compound, space group, case, theory, remark, r2SCAN-calculated fluorine adsorption energy ΔE_F [eV]
Cr3B2, P4/mbm, (201) surface, r2SCAN, -, -1.418
W4Ta, R-3m, slab: large, r2SCAN, -, -1.641
ZrGe, Pnma, (210) surface, r2SCAN, -, -1.722
SrPd2Al5, Immm, (103) surface, r2SCAN, -, -2.212
CuCo8Hf3(0001) slab, R3m, -, r2SCAN, -, -1.795
Al3Ta3C(111) slab, Fd-3m, -, r2SCAN, -, -2.123
Nb3Te, Pm-3n, (110) surface, r2SCAN, -, -2.645
Ta3SiC(130) slab, Cmcm, -, r2SCAN, -, -1.572
MnZr5Sb2(110) slab, I4/mcm, slab: large, r2SCAN, -, -2.577
Zr4BN2, C2/m, "(001) surface, slab: large", r2SCAN, -, -3.484
Zr4HfC4(001) slab, I4/m, -, r2SCAN, -, -2.722
ScFeSi, Pnma, (101) surface, r2SCAN, -, -2.531
Cu17Sc2, R-3m, -, r2SCAN, −1.92 eV on another face, -2.638
PdWTi2(001) slab, Fm-3m, slab: large, r2SCAN, -, -2.407
ScCo4Zn8, I4/mmm, "(110) surface, slab: large", r2SCAN, -, -1.515
Ni2SrGe2(103) slab, I4/mmm, -, r2SCAN, -, -1.972